Relaxed structures from a DFT study of the reaction (CH3)2NNH2* → N(CH3)2* + NH2* on Rh(111) precovered with 9.9 F per nm²

They can include metastable forms and reference structures, such as a clean host or a free molecule. Learned potentials proposed many of the starting structures, and made any amorphous part.

A slab (F10Rh64), relaxed in rev-vdW-DF2 with the first 32 atoms held:
74
Lattice="10.7803 0 0 -5.3901 9.336 0 0 0 25" pbc="T T F"
Rh 0 1.556 6
Rh 2.695 1.556 6
Rh 5.39 1.556 6
Rh 8.085 1.556 6
Rh -1.347 3.89 6
Rh 1.347 3.89 6
Rh 4.043 3.89 6
Rh 6.738 3.89 6
Rh -2.695 6.224 6
Rh 0 6.224 6
Rh 2.695 6.224 6
Rh 5.39 6.224 6
Rh -4.043 8.558 6
Rh -1.348 8.558 6
Rh 1.348 8.558 6
Rh 4.043 8.558 6
Rh 1.347 0.778 8.2
Rh 4.043 0.778 8.2
Rh 6.738 0.778 8.2
Rh 9.433 0.778 8.2
Rh 0 3.112 8.2
Rh 2.695 3.112 8.2
Rh 5.39 3.112 8.2
Rh 8.085 3.112 8.2
Rh -1.347 5.446 8.2
Rh 1.347 5.446 8.2
Rh 4.043 5.446 8.2
Rh 6.738 5.446 8.2
Rh -2.695 7.78 8.2
Rh 0 7.78 8.2
Rh 2.695 7.78 8.2
Rh 5.39 7.78 8.2
Rh 6.726 2.347 10.348
Rh 5.387 0 10.364
Rh 8.084 0.024 10.378
Rh 10.763 0.003 10.426
Rh 1.362 2.323 10.368
Rh 4.048 2.33 10.361
Rh 9.419 2.332 10.372
Rh -0.016 4.674 10.41
Rh 2.685 4.673 10.441
Rh 5.39 4.689 10.364
Rh 8.069 4.68 10.397
Rh -1.363 7.011 10.425
Rh 1.332 7.015 10.393
Rh 4.046 7.008 10.36
Rh 6.731 7.012 10.411
Rh -2.719 9.316 10.359
Rh 2.696 1.539 12.515
Rh 0.024 1.565 12.538
Rh 5.379 1.559 12.478
Rh -1.355 3.908 12.51
Rh 4.026 3.901 12.542
Rh 6.71 3.925 12.524
Rh 2.69 6.21 12.541
Rh 5.376 6.229 12.531
Rh 1.309 8.548 12.502
Rh -1.384 8.561 12.545
Rh 4.037 8.561 12.537
Rh 8.123 1.565 12.562
Rh 1.378 3.864 12.556
Rh -2.691 6.228 12.563
Rh 0.007 6.22 12.559
Rh -4.08 8.568 12.554
F 3.694 0.593 14.139
F 6.711 0.676 14.079
F 8.456 3.027 14.142
F 5.3 3.354 14.112
F 2.954 7.633 14.112
F 0.606 2.802 14.185
F 5.238 6.137 14.422
F -4.267 8.788 14.437
F -2.703 6.132 14.453
F 0.167 6.279 14.459
